Calculated properties

Formula & System & Method & Remark & Shift of the electron barrier (positive if the effective work function rises) [eV] \\
\hline
TiN(001)/a-Ta2O5/TiN(001) stack with 5.2 excess O nm⁻² and an interstitial H & depth in electrode 3.3 Å (from interface 1), sheet density 8.6×10¹³ cm⁻² & DFT-PBEsol & one site in one model; only its sign was checked against measurements & 0.00 \\
interstitial F in a stack of monoclinic HfO2(010) between TiN(001) electrodes with 3.7 more O per nm² & 2.3 Å inside the electrode from interface 1, 9.4×10¹³ per cm² & DFT-HSE06 & one site in one model; the defect moves or rebonds away from this site; another form of the defect shifts it differently; only its sign was checked against measurements & -0.26 \\